First-principles data

zinc-blende GaP (No. 216), rhodium substituting for gallium, chemical potentials referenced to the elemental phases by r2SCAN with HSE06 band edges (remark: not checked against measurements) -> formation energy with Fermi level in mid gap 1.57 eV, most stable charge with Fermi level in mid gap 0.00 e
α-quartz SiO2 (P3221), Hf on Si's site next to N on O's site, in its lowest form at each charge by HSE06 (remark: the pair may not be bound; the supercell may bias an open shell's anisotropy; not checked against measurements) -> lowest principal value of the elastic dipole (positive if it expands the crystal) (charge 0) 0.3 eV, middle principal value of the elastic dipole (positive if it expands the crystal) (charge 0) 4.4 eV, highest principal value of the elastic dipole (positive if it expands the crystal) (charge 0) 10.7 eV
SiH2CH3 adsorbed on Si-terminated tetragonal WSi2(112) precovered with 8.0 Cl per nm², 1.24 nm² cell by rev-vdW-DF2 (remark: the surface itself rearranges; the layer rearranges into a higher form than its reference, and a lower one may exist; the layer has a lower arrangement that the search missed; may include a further rebuilding of the surface) -> shortest bond from adsorbate Si to surface Si 2.40 Å, C-H bond length within the adsorbate 1.10 Å, C-Si bond length within the adsorbate 1.87 Å, Si-H bond length within the adsorbate 1.49 Å
Sn substituting for Ni at the Σ3 (111)[1-10] symmetric tilt grain boundary in CsCl-type NiAl, areal solute density 3.52 atoms/nm² by r2SCAN -> shortest Sn-Ni distance 2.40 Å, shortest Sn-Al distance 2.72 Å, Bader charge of the Sn solute -0.84 e, expansion normal to the boundary, relative to the clean one 0.46 Å